Calculated properties

Formula; System; Method; Remark; Result
amorphous TiO2 with 4.1 OH per nm²; "reaction O-H* + Ti(NMe2)4 → O-Ti(NMe2)3* + HNMe2 (Ti(NMe2)4 = tetrakis(dimethylamido)titanium) at a full inhibitor layer of (dimethylamino)trimethylsilane (bound by SiMe3(NMe2) + H* → SiC3H9* + C2H7N; 3.4 per nm²), less one molecule per cell,, 1.46 nm² cell"; optB88-vdW//r2SCAN+rVV10; "not checked against measurements; one patch of a glass that a learned potential made"; "transition-state energy (relative to the separated reactants) -1.14 eV; reaction energy (from the separated reactants to the adsorbed products) -1.86 eV; reaction energy (from the separated reactants to the separated products) -1.60 eV"
Mo (110), bare; "reaction Mo(CO)6 → Mo(CO)5* + CO* at a full inhibitor layer of benzenethiol (bound by PhSH → C6H5* + S* + ½ H2; 2.0 per nm²), 1.54 nm² supercell"; optB88-vdW//r2SCAN+rVV10; not checked against measurements; "transition-state energy (relative to the separated reactants) 0.09 eV; activation barrier (from the adsorbed state) 0.67 eV; shift of the transition-state energy by the inhibitor (inhibited less uninhibited surface, each at its best site) 4.40 eV; reaction energy (from the separated reactants to the adsorbed products) -1.21 eV"